Calculated properties

When AsPO4 in Pnma (scheme: MBD-FI, parts: layers) is calculated with HSE06+MBD-FI (on r²SCAN+rVV10's structures), the HSE06 exfoliation energy per unit area with many-body dispersion (MBD-FI) is 47.1 meV Å⁻².